compound, symmetry, case, method, remark, result
cubic BAs, F-43m, "H interstitial paired with Si incorporated on the As sublattice (H_i–Si_As), charge 0, atom: B with 1 Si at 2.00 Å and 3 As at 2.06 to 2.08 Å, 2.0 Å from the defect", PBEsol ΔSCF on r²SCAN geometries, "such values missed their lab check, which had only other elements; one k-point can split like atoms by about 0.3 eV", change in boron 1s binding energy from its perfect-crystal value -0.51 eV
"Si0.5Ge0.5(100), with OH on each dimer's Si and H on its Ge, on alternate sides of the row", -, "C atom (in C4F6; bonded to 2 C and F) of reacted hexafluorobutadiene (inserted into a surface Ge-Si bond), coverage 0.82 per nm²", r²SCAN on r²SCAN+rVV10 geometries, one random arrangement of the alloy; other products may be lower, C Bader charge (ground state) 0.77 e